monoclinic RbAcSiSe$_4$ (P2$_1$/m, No. 11) by r²SCAN+rVV10 => volume 30.7 Å³ per atom
monoclinic Cu$_5$Ag$_2$ (C2/m, No. 12) by DFT (r2SCAN) => resistivity times mean free path along worst axis 8.81 ×10⁻¹⁶ Ω m²
hexagonal BaVS$_3$ by DFT (r2SCAN) => states at the Fermi level per eV per atom of its element (Ba 5d) 0.049, states at the Fermi level per eV per atom of its element (V 3d) 1.37, states at the Fermi level per eV per atom of its element (S 3p) 0.22
orthorhombic CsAgCu$_2$I$_4$ (I222, No. 23) by r²SCAN+rVV10 => volume 37.4 Å³ per atom